DFT results

methyl-terminated amorphous SiO2 with residual OH (2.8 Si-CH3 and 1.4 OH per nm²), a model of SiOCH, full inhibitor layer of methoxytrimethylsilane (bound by SiMe3(OMe) + H* → SiC3H9* + CH4O), inhibitor coverage 0.7 nm⁻² (molecules), 1.45 nm² cell
functional: r²SCAN+rVV10
remark: another form might fill its gaps; one patch of a glass that a learned potential made; the slab may have a lower form; this layer may not form
surface coverage θ from the molecules' van der Waals radii: 0.22
widest opening diameter: 9.9 Å
mean height of the topmost atoms of the molecules above the surface: 3.5 Å

W(110) (clean surface), inhibitor layer of hexamethyldisilazane (bound by SiMe3(NHSiMe3) → Si2C6H18N* + ½ H2), inhibitor coverage 0.7 nm⁻² (molecules), 1.48 nm² cell
functional: r²SCAN+rVV10
surface coverage θ from the molecules' van der Waals radii: 0.34
widest opening diameter: 6.7 Å
mean height of the topmost atoms of the molecules above the surface: 6.0 Å

β-Si3N4(0001) surface with OH and NH densities of 6.0 and 6.0 nm⁻², respectively, inhibitor layer of (dimethylamino)trimethylsilane (bound by SiMe3(NMe2) + H* → SiC3H9* + C2H7N), inhibitor coverage 0.7 nm⁻² (molecules), 1.50 nm² cell
functional: r²SCAN+rVV10
remark: the slab has a lower form
surface coverage θ from the molecules' van der Waals radii: 0.22
widest opening diameter: 9.1 Å
mean height of the topmost atoms of the molecules above the surface: 3.3 Å

bare Cu(111), inhibitor layer of (diethylamino)trimethylsilane (bound by SiMe3(NEt2) → SiC7H18N* + ½ H2), 1.48 nm² cell, 0.7 molecules per nm²
functional: r²SCAN+rVV10
remark: this layer may not form
surface coverage θ from the molecules' van der Waals radii: 0.35
widest opening diameter: 7.2 Å
mean height of the topmost atoms of the molecules above the surface: 6.6 Å